Simulation summary

tetragonal Al8Cr(001) (I4/mmm, no. 139), 5.9 Å film by r²SCAN → work function Φ 4.46 eV
chalcopyrite-type ZnSiP2, point defect Sb_Si, 1 in 8 by r²SCAN → a-axis lattice constant 5.417 Å, lattice constant c 10.60 Å, average distance from the dopant site to its 4 nearest neighbors 2.557 Å, change in cell volume per atom 2.769 %
monoclinic ordered K0.4Li0.6Br (C2/m, no. 12) by GGA-PBEsol → bulk elastic modulus 17 GPa
Al4Si4TeSe3 (Pm) by mTASK → direction-averaged hole mass m_h (harmonic mean) 0.543 m0